Computed values

| Formula | Space group | Case | Theory | HSE06 starting-point band gap for G0W0 [eV] |
|---|---|---|---|---|
| SnVO₄ | Cmmm | start: HSE06 | DFT (HSE06) | 2.83 |